Computed values

NO on a fluorinated rutile SnO2(110) slab with 4.7 terminal and 4.7 bridging F per square nanometre, adsorbed without dissociation, 0.78/nm² by r2SCAN+rVV10 (remark: the gap nearly closes, so it's sensitive to the cell and method) → non-local van der Waals contribution to the adsorption energy -0.10 eV, change in zero-point vibrational energy on adsorption 0.04 eV, maximum harmonic frequency of the adsorbate 2067 cm^-1